rhombohedral Y₂PTe (R3̄m, #166), arsenic-on-phosphorus substitution, 14.3% As doping by r²SCAN → lattice constant a 4.136 Å, lattice constant c 21.14 Å, mean distance from the doped site to its 6 nearest neighbours 2.869 Å, change in volume per atom 0.567 %
orthorhombic BiRh₆Mg₅ (010) surface (Cmmm, #65), thickness t = 6.6 Å by HISS → work function 4.28 eV
orthorhombic WTaSi (010) surface (Ima2, #46), thickness t = 12.0 Å by r²SCAN → surface energy 3.19 J/m2
hexagonal Fe₃Zr₂Si (101̄0) surface (P6₃/mmc, #194), thickness t = 8.5 Å by r²SCAN → net moment 0.94 μB/atom